DFT results

With LAK on r²SCAN geometries, we obtain for the nearest metal to an H on metal at an O vacancy holding one H (charge -1; with two electrons trapped on metals) in a-InGaZnO4 (low density, 5.24 g/cc) (remark: such values missed their lab check; a learned potential made the glass; some sites may ionize in a larger cell; some sites include a lasting rearrangement of the glass; most sites are probably less stable than at charge +1) an absolute ⁷¹Ga C_Q (mean of 15 sites where that metal is Ga) of 17.6 MHz, a magnitude of the weakest ⁷¹Ga NMR quadrupolar coupling C_Q among 15 such Ga sites of 8.8 MHz, an absolute ⁷¹Ga C_Q (highest of 15 sites where that metal is Ga) of 30.6 MHz, a 1σ variability of the ⁷¹Ga QCC magnitude (C_Q) among 15 Ga sites of 6.8 MHz, a size of the quadrupole coupling C_Q of ⁷¹Ga (mean over the 12 sites where it's bonded to 3 O and 1 H) of 18.5 MHz and a size of the quadrupole coupling C_Q of ⁷¹Ga (mean over the 3 sites where it's bonded to 4 O and 1 H) of 13.9 MHz.

With HSE06 on r²SCAN geometries, we obtain for the metal atom (of those within 4 Å) whose 1s level changes most at interstitial H (charge +1) in amorphous In-Ga-O with In:Ga = 1:1 (remark: such values missed their lab check; a learned potential made the glass; some sites include a lasting rearrangement of the glass) an absolute ⁷¹Ga C_Q (mean of 6 sites where that metal is Ga) of 17.5 MHz, a magnitude of the weakest ⁷¹Ga NMR quadrupolar coupling C_Q among 6 such Ga sites of 7.3 MHz, an absolute ⁷¹Ga C_Q (highest of 6 sites where that metal is Ga) of 30.9 MHz and a 1σ variability of the ⁷¹Ga QCC magnitude (C_Q) among 6 Ga sites of 9.2 MHz.